trigonal La2Pd6Sn (space group P-3m1), (10-10) slab, 9.9 Å film by r2SCAN+SOC (remark: doubtful) → density of states within about 0.2 eV of the Fermi energy 0.583 states/eV per atom
tetragonal Ti2Co2Pd (space group P4/mbm), (100) slab, 10.1 Å film by BEEF-vdW → density of states within about 0.2 eV of the Fermi energy 1.036 states/eV per atom
RhPtNi2 (space group P4mm), (110) surface, 5.7 Å film by r2SCAN → density of states within about 0.2 eV of the Fermi energy 1.270 states/eV per atom, spin polarisation near the Fermi level -40.23 %, highest spin moment of any atom 0.903 μB
hexagonal Ti4InSnC2 (space group P-6m2), (11-20) slab, 7.8 Å film by PBEsol → density of states within about 0.2 eV of the Fermi energy 0.672 states/eV per atom